DFT results

r²SCAN molecular dynamics gives one impact of a neutral 25 eV Ar atom on free-standing single-layer graphene (incident along the normal, aimed at a point 0.1 Å from the highest C atom, on a line that passes 0.10 Å from C at the top and 1.36 Å from C at the top, slab at 0 K, depths below the host's highest atom, negative above it) (remark: one trajectory, not a mean) a projectile depth d(t = 1.2 fs) of -3.42 angstrom, a projectile depth d(t = 7.1 fs) of -2.77 angstrom, a projectile depth d(t = 13.1 fs) of -2.12 angstrom, a projectile depth d(t = 19.8 fs) of -1.49 angstrom, a projectile depth d(t = 23.1 fs) of -1.24 angstrom and a projectile depth d(t = 33.3 fs) of -0.82 angstrom.
r²SCAN on HSE06 geometries predicts that the lithium–boron complex (Li_{Mg}–B_{Mg}) in periclase (magnesium oxide) (charge -1, spin 1/2, about Cs symmetry, nucleus: B with 3 O at 1.51 to 1.58 Å, 1 Li at 2.50 Å and 2 Mg at 2.51 Å, part of the defect and with the most spin) (remark: in a test radical the isotropic part was over 25% off the all-electron value) has an a_iso(¹¹B) of 668 MHz and an A_dip(¹¹B) (A∥ = A_iso + 2A_dip) of 37.8 MHz.